Calculations on the ligand transfer F* + AlCl(CH3)2 → Cl* + AlF(CH3)2, which hands Cl to a top Al atom (originally bonded to 3 O and 3 F; already with 2 Cl in place of as many F) on α-Al2O3(0001) slab with a fluorinated surface holding 15.3 F per nm² (1.37 nm² cell) with rev-vdW-DF2//r²SCAN+rVV10 (remark: not checked against measurements; a state may be metastable) yield an overall reaction energy for the lowest-energy surface structure found, separated reactants to separated products of 1.11 eV.
With optB88-vdW//r²SCAN+rVV10, we obtain for the reaction HfCp(NMe2)3 → Hf(C5H5)(NMe2)2* + NMe2* (HfCp(NMe2)3 = (cyclopentadienyl)tris(dimethylamido)hafnium) at a full inhibitor layer of diethyl sulfide (bound by Et2S → C2H5S* + C2H5*; 2.7 per nm²) on bare W(110) (1.48 nm² cell) (remark: not checked against measurements; a product has no bond to the surface, and might desorb; the inhibitors move aside, over an unknown barrier) an energy change of reaction from isolated reactants to adsorbed products of 1.13 eV.
With RPBE//rev-vdW-DF2, we obtain for CH3NCH* dissociation to CH3NC* + H* over the Ru/Si-terminated CsCl-type RuSi(110) slab (remark: not checked against measurements) a reaction energy with each species adsorbed separately of -0.08 eV.
With r²SCAN+rVV10//rev-vdW-DF2, we obtain for *CH3CH2CH2 → *CH3CHCH2 + *H over Ir(111) (remark: not checked against measurements) a reaction energy with each species adsorbed separately of -0.43 eV.
Calculations on the reaction HexSH → SH* + C6H13* (HexSH = hexanethiol) on bare Cu(111) (0.88 nm² cell) with rev-vdW-DF2//r²SCAN+rVV10 (remark: not checked against measurements) yield an energy change of reaction from isolated reactants to adsorbed products of -0.97 eV.
Calculations on the reaction of adsorbed Mo(NH2)I3 to form adsorbed Mo(HI)(NH)I2 at the molybdenum/nitrogen-terminated (001) face of beta-phase Mo2N with rev-vdW-DF2 (remark: this method puts whole depositions too far uphill; the program warned about an electronic state; close to its periodic image, so may depend on the cell's size; a bond is so stretched that an adsorbate may be little more than its pieces) yield a reaction energy with each species adsorbed separately of 2.11 eV.
Calculations on the reaction CO* → C* + O* on Si-terminated CoSi2(111) with RPBE//rev-vdW-DF2 (remark: not checked against measurements; the surface itself rearranges) yield a reaction energy with each species adsorbed separately of 1.83 eV.
With rev-vdW-DF2, we obtain for the reaction CH3O* → CH3* + O* on Ni(111) (remark: not checked against measurements) a reaction energy with each species adsorbed separately of -0.32 eV.
With HSE06-D3(BJ)//r²SCAN+rVV10, we obtain for the reaction CH3O3S* + H* → MeSO3H at a full inhibitor layer of methanesulfonic acid (bound by MeSO3H + OH* → CH3SO3* + H2O; 3.4 per nm²) on amorphous SiO2 with 4.1 OH per nm² (1.45 nm² cell) (remark: r2SCAN+rVV10 missed its lab check on layers' densities and losses; one patch of a glass that a learned potential made; the slab has a lower form) a ΔE_rxn to the separated products of 2.19 eV.
With rev-vdW-DF2//r²SCAN+rVV10, we obtain for the reaction HfCl4 → HfCl3* + Cl* at a full inhibitor layer of aniline (bound by aniline + OH* → C6H6N* + H2O; 4.2 per nm²) on amorphous HfO2 with 6.7 OH/nm² (1.19 nm² cell) (remark: not checked against measurements; one patch of a glass that a learned potential made; other bonds change too) an energy change of reaction from isolated reactants to adsorbed products of 1.16 eV.
Calculations on the reaction RuCp2 → C10H9Ru* + H* (by C-H scission, with the H going to the surface's N; RuCp2 = bis(cyclopentadienyl)ruthenium) at a full inhibitor layer of ethanol (bound by EtOH → C2H5O* + ½ H2; 6.7 per nm²), less one molecule per cell, on clean (100) surface of TiN (1.78 nm² cell) with optB88-vdW//r²SCAN+rVV10 (remark: not checked against measurements) yield an energy change of reaction from isolated reactants to adsorbed products of 1.61 eV.
Calculations on the reaction CH2NH* → CH2N* + H* on Pt(111) with RPBE//rev-vdW-DF2 (remark: not checked against measurements) yield a reaction energy with each species adsorbed separately of 0.26 eV.
With rev-vdW-DF2//r²SCAN+rVV10, we obtain for the reaction PH2* → PH* + H* (decomposition of an adsorbed fragment; the group's H moves to a surface Si atom that is two bonds from its site, and its P atom bonds to a surface Si atom that is bonded to its site) at the two atoms of one dimer (Si-PH2 and Si-H) on otherwise clean Si(001)-2×1 with one P atom substituted at the nearest equivalent top-layer site that is not bonded to the site (2.36 nm² cell) (remark: not checked against measurements; a bare dimer is flat rather than buckled in some state; its electronic state is in doubt) a reaction energy (negative = exothermic) of 0.04 eV.
With rev-vdW-DF2, we obtain for SiH3Br_ad → SiH2Br_ad + H_ad on TiSi2(021) (C49 phase, Si termination, axes b > c > a) (remark: not checked against measurements) a reaction energy with each species adsorbed separately of -1.11 eV.
Calculations on the reaction AsH2* + H* → AsH* + H2(g) (elimination from an adsorbed fragment; the group's H leaves with the other site's H) at two bonded surface atoms (Si-AsH2 and Si-H) on otherwise saturated H/Si(110) surface (1.25 nm² cell) with r²SCAN+rVV10 (remark: not checked against measurements; the path's product lies well above the lowest) yield a reaction energy to the separated products of 2.01 eV, a reaction energy (to the adsorbed products, before desorption) of 2.00 eV and an energy cost of releasing the product molecule from the surface into the gas phase of 0.02 eV.
Calculations on the elementary step HF_ad → F_ad + H_ad on the Ru(0001) surface in the presence of 3.9 coadsorbed CO per nm² (1.02 nm² cell) with optB88-vdW//rev-vdW-DF2 (remark: not checked against measurements) yield a reaction energy with each species adsorbed separately of -0.61 eV.
With rev-vdW-DF2, we obtain for the reaction Sc(CH3)Cp2* → ScCp2* + CH3* on Al/Sc-terminated Al3Sc(111) (remark: this method puts whole depositions too far uphill) a reaction energy with each species adsorbed separately of -0.20 eV.
Calculations on the reaction Mo(CH2CHCH2)(CO)2* → Mo(CH2CHCH2)(CO)* + CO* on Mo(110) with RPBE//rev-vdW-DF2 (remark: this method puts whole depositions too far uphill) yield a reaction energy with each species adsorbed separately of -0.15 eV.
Calculations on the reaction Al(acac)I2* → AlI2* + acac* on Al/Co-terminated CoAl(110) (acac: acetylacetonate) with optB88-vdW//rev-vdW-DF2 (remark: this method puts whole depositions too far uphill; an adsorbate has partly split; a bond is so stretched that an adsorbate may be little more than its pieces) yield a reaction energy with each species adsorbed separately of 0.96 eV.
With optB88-vdW//rev-vdW-DF2, we obtain for the reaction Al(CH3)2Cl2* → Al(CH3)2Cl* + Cl* on Al/Ir-terminated IrAl(110) (remark: this method puts whole depositions too far uphill) a reaction energy with each species adsorbed separately of -0.60 eV.
With rev-vdW-DF2, we obtain for *CH3C(CH2)N → *CH3C(CH)N + *H over Co(0001) (remark: not checked against measurements) a reaction energy with each species adsorbed separately of -0.01 eV.
Calculations on the reaction O-H* + Hf(NMe2)4 → O-Hf(NMe2)3* + HNMe2 (Hf(NMe2)4 = tetrakis(dimethylamido)hafnium) at a full inhibitor layer of trimethoxy(propyl)silane (bound by Si(nPr)(OMe)3 + H* → SiC5H13O2* + CH4O; 2.0 per nm²) on amorphous TiO2 with 4.1 OH/nm² (1.46 nm² cell) with rev-vdW-DF2//r²SCAN+rVV10 (remark: not checked against measurements; one patch of a glass that a learned potential made; other bonds change too) yield an energy change of reaction from isolated reactants to adsorbed products of -1.48 eV and a net reaction energy with reactants and products at infinite separation of -0.76 eV.
Calculations on the NH* + O* → OH* + N* step on the Co/Si-terminated (100) facet of CoSi with rev-vdW-DF2 (remark: not checked against measurements) yield a reaction energy with each species adsorbed separately of 0.49 eV.
Calculations on the ligand transfer F* + Sn(acac)2 → acac* + SnF(acac), which hands acac to a top Al atom (originally bonded to 4 F and 2 O) on AlOF in amorphous form (1.39 nm² cell) with r²SCAN+rVV10 (remark: not checked against measurements; one site of one small amorphous model; the product has a lower form; the starting site has a lower form) yield a reaction energy ΔE = E(separated products) − E(separated reactants) of 1.15 eV and a reaction energy of the product desorption step of 0.94 eV.
Calculations on H–N bond scission of NH* to H* + N* over the Al/Ni termination of NiAl(110) with rev-vdW-DF2 (remark: not checked against measurements) yield a reaction energy with each species adsorbed separately of 0.43 eV.
With RPBE//rev-vdW-DF2, we obtain for the reaction Al(CH3CH(CH3)O)(CH3)2* → Al(CH3CH(CH3)O)(CH3)* + CH3* on Al-terminated γ-TiAl(110) (remark: this method puts whole depositions too far uphill) a reaction energy with each species adsorbed separately of -0.16 eV.
Calculations on the elementary step CH2* + * → CH* + H* on tetragonal MoSi2(112) with Si termination with RPBE//rev-vdW-DF2 (remark: not checked against measurements; the surface itself rearranges) yield a reaction energy with each species adsorbed separately of -0.26 eV.
With optB88-vdW//rev-vdW-DF2, we obtain for cyclo[CH(SiH)CHCHCHCH](ads) → C5H5(ads) + SiH(ads) over Si-terminated TaSi2 (10-12) (remark: not checked against measurements) a reaction energy with each species adsorbed separately of 0.09 eV.
With rev-vdW-DF2, we obtain for CH2CH* → CH2* + CH* on Si-terminated IrSi(011) (lattice parameters b < a < c) (remark: not checked against measurements) a reaction energy with each species adsorbed separately of 0.85 eV.
Calculations on the reaction NH2* + benzaldehyde → N=C7H6* + H2O on amorphous Si3N4 with 4.3 NH2 and 4.3 NH per 100 Å² of surface (1.16 nm² cell) with r²SCAN+rVV10 (remark: not checked against measurements; its edge-sharing tetrahedra may be unusually reactive; one patch of a glass that a learned potential made; the slab has a lower form) yield an energy change of reaction from isolated reactants to adsorbed products of -0.74 eV, a net reaction energy with reactants and products at infinite separation of -0.10 eV and a byproduct desorption energy, E_des of 0.64 eV.
Calculations on the reaction SiClOC(CH3)(CHC(CH3)(O))* → acac* + SiCl* on Si-terminated NiSi2(111) (acac: acetylacetonate) with r²SCAN+rVV10//rev-vdW-DF2 (remark: not checked against measurements) yield a reaction energy with each species adsorbed separately of 0.92 eV.
With RPBE//rev-vdW-DF2, we obtain for CH3NCH2CH* dissociation into CH3N* and CH2CH* on the Ni/Si-terminated NiSi(111) surface (remark: not checked against measurements) a reaction energy with each species adsorbed separately of -0.51 eV.